Simulation summary

a free-standing (101) slab of polar orthorhombic (Pca21) HfO2 with 12 cation layers (bare slab, polar direction along c) was studied in one-shot HSE06 on r²SCAN+rVV10 orbitals and geometries (remark: this method missed its lab check; it may have no barrier to the lower form; only metastable; the k-mesh can miss a band edge), where its IP (bulk VBM, P⁺ surface) equals 5.44 eV and its depth of the bulk valence band maximum below the vacuum level of the negative polar face equals 9.55 eV.